Crystal & Case & Functional & Remark & Result \\
\hline
L12 Ni$_{3}$Al & - & rev-vdW-DF2 & - & minimum Al-Ni distance 2.509 Å; shortest Ni-Ni interatomic distance 2.509 Å \\
Ga-Sb bond oxidation in an aqueous medium with H$_{2}$O$_{2}$ as the oxidizing agent (GaSb represented by a GaCl$_{2}$(H$_{2}$O)-SbH$_{2}$ cluster) & 3 extra explicit H2O, [etchant] = 1 M, multistep oxidation pathway & ωB97M-V/C-PCM//B3LYP-D4 & this method missed its lab check; probably too high, as this functional overestimates saddles with a long O-O bond; includes the metal's uptake of water; the metal may hold too few waters & Gibbs energy of the first transition state relative to the separated reactants (Sb-O forms, O-O breaks and 4 H transfers, 25 °C) 107.5 kJ/mol \\
the aqueous cleavage of the Ti-O bond of TiF3-OTi(OH)3 (a cluster model of TiO2) by HF with H3O⁺ & 3 further explicit waters, etchant at 1 mol/L, its parts already together, a path on which the metal first binds the new group & ωB97M-V/C-PCM//B3LYP-D4 & this method missed its lab check; the change with temperature is unreliable; the metal has fewer neighbors than in many solids, so may react far more easily than its film; the metal may hold too few waters; ωB97M-V's barriers on metals are below measured ones; forms with a further bridge, which can be much lower, were left out & log10 of the Eyring rate constant per bond (s⁻¹) at 80 °C and 1 M preassociated etchant 6.4 \\
an O vacancy with added N near the interface of amorphous HfO2 on amorphous In3GaZn2O8 & 0.0 Å into the amorphous HfO2 from interface 2 & TASK & one site in one model; the glass itself may hold the carrier; includes a wider rearrangement of the stack; the same calculation in HSE06 missed its lab check & (+4/+3) charge transition level above the a-In$_{3}$GaZn$_{2}$O$_{8}$ VBM 0.26 eV; (+3/+2) charge transition level above the a-In$_{3}$GaZn$_{2}$O$_{8}$ VBM 0.35 eV; (+2/-1) charge transition level above the a-In$_{3}$GaZn$_{2}$O$_{8}$ VBM 0.97 eV \\